Computed values

According to DD-PBE0 on HSE06 geometries, Co on In's site in bixbyite In2O3 (Ia-3) (charge +1, spin 1/2, on the In site with 6 O at a mean 2.18 Å, about S6 symmetry, nucleus: In with 6 O at 2.17 to 2.21 Å, 5.07 Å from the atom with the most spin, mean of 6 alike) has an indium-115 quadrupole coupling constant eQV_zz/h of 157 MHz and a N↑ − N↓ in the atom's Voronoi cell of 0.000 electrons.